Computed values

Hf4AlP (100) surface (No. 97), 6.5 Å thick layer by HISS => theoretical band gap 0.00 eV
Nb2Mo3 (11-20) surface (No. 166), 9.0 Å thick layer by rMS-RPBEl => work function Φ 4.25 eV
CaAgAuGeS2Se2 (No. 5) by rSCAN (remark: doubtful: it includes the strain energy of another functional's geometry) => mixing energy relative to CaAu2GeS2Se2 and CaAg2GeS2Se2 in the C2 structure 6.787 meV per atom
ordered Ta0.5Nb0.5W (No. 225) by PET-OMAD-S (machine-learned potential) => compression modulus 224 GPa
Mg2CdHf3N6 (No. 157) by SevenNet-l3i5 (machine-learned potential) => transverse elastic wave velocity in the polycrystal 2.567 km/s, elastic Debye temperature θ_D 365.4 K
Ti2BN (Cmcm), (100) surface, 4.7 Å film by HSE06 (remark: doubtful: it includes the strain energy of another functional's geometry) => surface energy 3.19 J/m2
Ti3Te (No. 223) by HSE06 => volume per atom 17.2 Å³/atom
PdP2S6 (C2), sheet, 3 layers by r²SCAN (remark: doubtful) => m_e* 0.66 m₀
Ti2Rh3Cu (P-3m1), (10-10) surface, 3.7 Å film by r²SCAN => average nearest-neighbor distance ⟨d_NN⟩ 2.474 Å, film thickness measured between the outermost atomic centers 2.469 Å, separation of the closest pair of atoms 2.390 Å
Y5Si3 (P63/mcm), Pb substituting for Y (8-fold site), 1 in 30 by PBEsol => density of states within about 0.4 eV of the Fermi energy 0.687 states/eV per atom
PuOI (No. 129) by PBEsol (remark: doubtful) => density of states within about 0.4 eV of the Fermi energy 1.741 states/eV per atom, spin polarisation near the Fermi level 100 %
TiCu2Al (110) surface (No. 225), 4.2 Å thick layer by PBEsol => surface energy 1.96 J/m2
CuHg2BSe4 (No. 82), Ga atom occupying a B lattice site, 1 in every 5 substituted by r²SCAN => lattice constant a 5.799 Å, unit-cell edge length c 10.95 Å, doped-site bond distance d_avg, averaged over the 4 nearest neighbours 2.404 Å, relative change in mean atomic volume 2.547 %
Pt3SeS5 (No. 8), 2D sheet, 2-layer stack by HSE06+D3 => average nearest-neighbor distance ⟨d_NN⟩ 2.380 Å, separation of the outermost nuclei along the surface normal 7.928 Å, mean spacing of neighbouring layers 5.305 Å
Fe5PtPd3Ni (No. 99) by PBEsol+DMFT => maximum dynamically screened moment of a d shell in the paramagnetic state 2.762 Bohr magnetons, max. d-shell μ_inst 2.910 Bohr magnetons
RhCu5 (No. 155), neutral Rh vacancy, cell size N_atoms = 24 by LDA => density of states within about 0.4 eV of the Fermi energy 0.472 states/eV per atom
Pd8AuIn2 (C2/m), (100) surface, 13.4 Å film by SG4 (remark: doubtful: it includes the strain energy of another functional's geometry) => surface energy 1.66 J/m2
Sr3Rh4Zn2 (No. 12) by r²SCAN => E_f -0.38 eV/atom
Fe2PtPdNi2 (110) surface (No. 123), 7.4 Å thick layer by HSE06 => theoretical band gap 0.00 eV
Hf3Co8Cu (No. 160), neutral Co-on-Hf antisite (next to 12 Co, 3 Cu and 1 Hf), cell size N_atoms = 36 by PBEsol => average outward displacement of the defect's nearest neighbors -0.056 Å, largest displacement of a host atom 0.174 Å
Ba5Bi2O2 (No. 12) by MS1 => theoretical maximum bandgap in the neighbourhood of the Fermi energy 1.131 eV, theoretical E_LUMO − E_HOMO 1.131 eV
TiTaC2 (P-3m1), (10-10) surface, 8.9 Å film by r²SCAN => density of states within about 0.2 eV of the Fermi energy 0.269 states/eV per atom
Zn6InGa8 (R-3) by PBEsol (remark: without LO-TO splitting) => top zone-centre optical mode 201 cm^-1
SnGe11 (C222), neutral Sn-on-Ge antisite (site 5 of 5), 24-atom cell by r²SCAN => density of states within about 0.4 eV of the Fermi energy 0.033 states/eV per atom
TaCo2 (Fd-3m), Mn substituting for Ta, 12.5% Mn by r²SCAN => density of states within about 0.4 eV of the Fermi energy 0.981 states/eV per atom, spin polarisation near the Fermi level -6.32 %, total spin moment m_s of the cell 27.32 Bohr magnetons, maximum local spin moment 3.634 Bohr magnetons
Ta3Pd (Pm-3n), neutral Ta vacancy, 32-atom cell by r²SCAN => average outward displacement of the defect's nearest neighbors -0.019 Å, largest displacement of a host atom 0.135 Å
Mg2Au9Ag (No. 123), Pb atom occupying a Mg lattice site, 1 in every 4 substituted by r²SCAN => energy of substitution 2.24 eV
Sr2InSn (No. 225) by PET-OMat-S (machine-learned potential) => elastic stiffness c11 26.51 GPa, elastic stiffness c12 26.93 GPa, elastic stiffness c44 24.62 GPa
ScTi3 (001) surface (No. 63), 9.3 Å thick layer by LDA => work function Φ 4.12 eV
SrHfPd2 (P4/mmm), (110) surface, 9.6 Å film by HSE06 (remark: doubtful: it includes the strain energy of another functional's geometry) => surface energy 0.81 J/m2
ordered In0.625Al0.375As (No. 16), neutral Al-on-In antisite (site 4 of 4), 32 atoms per supercell, pure elements as reference by r²SCAN => defect formation enthalpy ΔH_f -0.37 eV
ordered BeSe0.25Te0.75 (No. 115), P atom occupying a Se lattice site, 1 in every 8 substituted by PBEsol => theoretical maximum bandgap in the neighbourhood of the Fermi energy 1.738 eV, theoretical E_LUMO − E_HOMO 0.000 eV